Simulation summary

With DFT-r2SCAN, we obtain for a Ga atom (neighbours O at 1.89, 1.97, 1.98 and 2.04 Å; H at 1.57 Å; nearest metal Zn at 2.67 Å; 1.57 Å from the defect) at interstitial H (charge -1; as H on metal; nearest metals Ga at 1.6 Å, In at 2.5 Å, In at 2.8 Å, In at 3.1 Å and Ga at 3.2 Å) in a-InGaZnO4 (remark: such values missed their lab check; a learned potential made the glass; usually not the lowest form at this charge) a ⁷¹Ga NMR quadrupolar coupling parameter C_Q of -27.6 MHz and a quadrupolar asymmetry parameter ηQ of 0.55.